Crystal & Space group & System & Method & Remark & Result \\
\hline
rhombohedral YOF & R-3m & Se on O's site & HSE06 & a charge may not be stable; the carriers may be the host's own & no-phonon line energy for hole trapping by the defect in charge state -1 5.96 eV; lattice reorganization energy λ (h⁺ capture, initial q = -1) 1.13 eV; mean phonon energy Eph for capture of a hole by the -1 charge state 57 meV; Huang–Rhys factor (lower bound) for hole capture in the -1 charge state 19.7; ΔEb (classical, nonradiative hole capture, q = -1) 5.19 eV; vertical emission energy for radiative hole capture by the -1 state 4.84 eV \\
TiSi2(s) growth from the gas-phase reactants TiF4 + 6 SiH3Cl with SiF4, 3 SiCl2 and 9 H2 as gaseous by-products & - & - & optB88-vdW//rev-vdW-DF2 & this method missed its lab check, putting depositions too far uphill & ΔE_rxn (electronic) 2.90 eV; Gibbs free energy of reaction at 200 °C and 1 bar partial pressure of each gas -0.60 eV; Gibbs free energy of reaction at 300 °C and 1 bar partial pressure of each gas -1.25 eV; Gibbs free energy of reaction at 400 °C and 1 bar partial pressure of each gas -1.91 eV \\
aqueous cleavage of the Si-Si bond of Si(OH)F-Si on an edge of a ten-atom silicon cage capped with H, as on a (100) face (a cluster model of silicon), by HF with H3O⁺ & - & 3 additional explicit water molecules, 1 M preassociated etchant, associative pathway & ωB97M-V/SMD//B3LYP-D4 & this method missed its lab check; in ωB97M-V/SMD it lies below a neighboring minimum, so is no barrier from that side & G(TS3, 2 H transfers) − ΣG(isolated reactants) at 25 °C 69.7 kJ mol⁻¹ \\
aqueous-phase reaction between H2O2 and Ge(OH)(GeH3)2(OGeH3) forming Ge(OH)(OOH)(GeH3)2 and GeH3(OH) & - & 1 M in pure H2O, no dissociation, no explicit solvent waters & ωB97M-V/C-PCM//B3LYP-D4 & checked against only a few measurements & G(products) − G(reactants) at 25 °C 2.8 kJ mol⁻¹ \\
surface step Al(CH3)3(ads) → Al(CH3)2(ads) + CH3(ads) on Al/Ir-terminated IrAl(110) with a preadsorbed Cl coverage of 7.8 nm⁻² & - & periodic surface cell of 1.02 square nanometres & r²SCAN+rVV10//rev-vdW-DF2 & this method puts whole depositions too far uphill; the layer rearranges into a higher form than its reference, and a lower one may exist; it may split as it lands & ΔrE for separately adsorbed species -0.09 eV \\
amorphous 5:1:3 indium-gallium-zinc oxide & - & O atom (neighbours Ga at 1.82 Å (which has 4 O), Zn at 1.99 Å (4 O), In at 2.10 Å (5 O); 2.57 Å from the defect) at an O vacancy (charge +2; the missing O was bonded to 2 In and 1 Ga; nearest metals In at 1.4 Å, In at 2.5 Å, Zn at 2.9 Å, Ga at 3.0 Å and Zn at 3.3 Å) & r²SCAN with half a core hole & such values missed their lab check; a learned potential made the glass; includes a lasting rearrangement of the glass & chemical shift of the O K absorption edge onset vs. the same atom with the defect absent -0.63 eV; defect-induced shift of the same atom's O K-edge absorption centroid -0.01 eV \\
HfO2 in the tetragonal P42/nmc structure with Eu replacing 18.8% of the cations, charge-balanced by vacancies on 4.69% of the O sites & - & cell and ions relaxed to zero stress, single Hf26Eu6O61 SQS cell & HSE06 on r²SCAN+rVV10 geometries & the same calculation in r2SCAN+rVV10 missed its lab check; the polar phase is strongly distorted; a more distorted form of the stress-free polar phase is lower; the tetragonal cell is distorted, and is tetragonal only on average; nearer to cubic than to tetragonal & energy referenced to the polar Pca21 structure -94.3 meV per formula unit \\
HfSiO4 & I41/amd & niobium incorporated on the silicon sublattice (Nb_Si) & r²SCAN & the spin is unsure & no. of unpaired electrons for defect charge +1 0.0; no. of unpaired electrons for defect charge 0 1; no. of unpaired electrons for defect charge -1 2; no. of unpaired electrons for defect charge -4 1; no. of unpaired electrons for defect charge -5 0.0; local magnetic moment on the Nb atom in charge state 0, within its PAW sphere 0.67 μB \\